DFT results

Formula	Space group	Method	Mean Bader basin volume (Zr) [Å³]	Mean Bader basin volume (Co) [Å³]	Mean Bader basin volume (Si) [Å³]
Co1 Si2 Zr3	Pnma	r2SCAN meta-GGA	15.4	16.3	22.0